DFT results

Ba3ScInN4 [P21/m]
functional: DFT (r2SCAN)
density: 5.09 g/cm³
decomposition energy (negative if stable): 85 meV atom⁻¹
cohesive energy (E_coh): 4.43 eV/atom
N(E_F): 0.17 per eV per atom

tetragonal Mn4NbN4 [P-42m, tetragonal]
functional: DFT (r2SCAN)
density: 5.35 g/cm³
cohesive energy (E_coh): 4.79 eV/atom
N(E_F): 0.243 per eV per atom

orthorhombic Ca2TiSe4 [Immm, orthorhombic]
functional: DFT (r2SCAN)
density: 4.42 g/cm³
decomposition energy (negative if stable): 197 meV atom⁻¹
cohesive energy (E_coh): 4.40 eV/atom
N(E_F): 0.05 per eV per atom

monoclinic Al6O8(O2) [C2/m, monoclinic]
functional: DFT (r2SCAN)
density: 3.59 g/cm³
decomposition energy (negative if stable): 69 meV atom⁻¹
cohesive energy (E_coh): 6.16 eV/atom

monoclinic B3NO6 [C2, monoclinic]
functional: DFT (r2SCAN)
density: 1.32 g/cm³
cohesive energy (E_coh): 5.91 eV/atom

Co2PdGa3 [P-3m1]
functional: DFT (r2SCAN)
density: 9.39 g/cm³
decomposition energy (negative if stable): 69 meV atom⁻¹
cohesive energy (E_coh): 3.95 eV/atom
N(E_F): 0.30 per eV per atom

monoclinic CuCd2O3 [P2_1/c, monoclinic]
functional: r2SCAN+U
density: 7.82 g/cm³
decomposition energy (negative if stable): 88 meV atom⁻¹

Ca2Gd2O5 [P-3]
functional: DFT (r2SCAN)
density: 5.84 g/cm³
decomposition energy (negative if stable): 85 meV atom⁻¹
cohesive energy (E_coh): 6.35 eV/atom